Compound	Symmetry	System	Functional	Integrated spin magnetization in the atom's Voronoi volume [electrons]
3C-carborundum	F$\bar{4}$3m	P$_{\mathrm{Si}}$–Vac$_{\mathrm{C}}$, 3C polytype, charge +2, spin 1/2, about C3v symmetry, nucleus: C with 4 Si at 1.84 to 1.91 Å, 4.87 Å from the atom with the most spin, mean of 3 alike	r2SCAN on HSE06 geometries	0.032
monoclinic HfO2	P21/c	Ba on Hf's site next to interstitial Cu, charge 0, spin 1/2, about C1 symmetry, nucleus: Hf with 7 O at 2.05 to 2.30 Å, 3.8 Å from the atom with the most spin	r2SCAN on HSE06 geometries	0.004